formula & symmetry & theory & calculated electronic band gap at the HISS level [eV] & calculated HISS minimum direct gap minus fundamental gap [eV] \\
\hline
K4OBr2 & I4/mmm & HISS & 2.81 & 0.00 \\